Calculated properties

Re on free-standing 1L h-BN with a single-ring hexavacancy, where the atom settles on the sheet by r2SCAN+rVV10 → Bader charge of Re 0.87 e, Hirshfeld moment of Re 3.46 μB, net spin moment 3 μB, shortest Re-N distance 2.09 Å, shortest Re-B distance 2.22 Å
CH$_3$CHOH* → CH$_3$CHO* + H* on Rh(111) by rev-vdW-DF2 → O-H distance in the transition state (breaking bond) 1.47 Å, magnitude of the transition state's imaginary frequency (rigid slab) 932 cm-1, net Bader charge on the adsorbate in the transition state -0.20 e, zero-point correction to the forward barrier -0.22 eV